crystal, symmetry, system, method, remark, result
SmLa2O4Cl, No. 123, -, SevenNet-l3i5 (machine-learned potential), -, volume 19.4 Å3/atom
RbScS2, No. 194, -, WC, -, direction-averaged hole mass mh (harmonic mean) 0.569 m0
W3Se4, No. 176, -, GFN1-xTB (tight binding), doubtful: it relaxed to a cell whose proportions differ from the given one's by over 8%; without LO-TO splitting, ω_max(Γ) 260 cm⁻¹
Hg3SnSe3Te, No. 38, -, PBEsol, -, elastic Debye temperature θD 184.2 K
ScSnN2, No. 123, -, WC, -, density of states within about 0.2 eV of the Fermi energy 0.300 states/eV per atom; avg. Fermi velocity vF 7.265 10⁵ m/s
VRu2Ga, No. 123, -, PBEsol, -, volume 13.3 Å3/atom
Cd3HgS4, No. 38, +1.5% biaxial strain in the (010) plane, r2SCAN, -, direction-averaged hole mass mh (harmonic mean) 0.407 m0; median energy of optical transitions 5.457 eV; E_strain 2.713 meV per atom; ⟨σ∥⟩ (tension positive) 1.149 GPa
MnCu2Ga, Fm-3m, started as Fm-3m, HSE06, doubtful: it includes the strain energy of another functional's geometry, E_f -0.16 eV per atom